First-principles data

We ran r2SCAN+D3(BJ) on TaSe2 in R-3m and found that its average DOS within approximately ±0.4 eV of the Fermi level is 0.470 states/eV per atom.

When Ti2Pt in I4/mmm is calculated with WC, the average DOS within approximately ±0.4 eV of the Fermi level is 0.742 states/eV per atom.

When LaRhIn2 in Cmcm is calculated with DFT (LDA), the average DOS within approximately ±0.4 eV of the Fermi level is 0.478 states/eV per atom.

When PtSe2 in Pa-3 is calculated with DFT-PBEsol, the average DOS within approximately ±0.4 eV of the Fermi level is 0.590 states/eV per atom.